First-principles data

Calculations on the (001) surface of AgCu4 (C2/m) (4.1 Å film) with MS1 (remark: doubtful: it includes the strain energy of another functional's geometry) yield a surface formation energy of 1.7 J/m².